compound, symmetry, method, polycrystalline transverse sound velocity [km s⁻¹], Debye temperature from elastic constants [K]
Hf2BC, Amm2, DFT-HSE06, 3.606, 515.2